Simulation summary

Q: What does DFT-r2SCAN give for inverse Heusler CoMn2Si?
A: The mass density is 7.30 g/cc, the energy relative to competing phases is 56 meV per atom, the E_coh is 4.28 eV atom⁻¹ and the density of states at the Fermi level is 0.46 per eV per atom.

Q: What does r2SCAN+rVV10 give for Sr2PBr (R-3m)?
A: The mass density is 3.79 g/cc, the energy relative to competing phases is -57 meV per atom and the E_coh is 4.06 eV atom⁻¹.

Q: What does DFT-r2SCAN give for LaMnSi2 (#63)?
A: The mass density is 5.29 g/cc, the energy relative to competing phases is -2 meV per atom, the E_coh is 4.78 eV atom⁻¹ and the density of states at the Fermi level is 0.38 per eV per atom.

Task: estimate the DFT-r2SCAN result for BeGa2S4 (#121).
Answer: mass density 3.40 g/cc, energy relative to competing phases -16 meV per atom and E_coh 3.99 eV atom⁻¹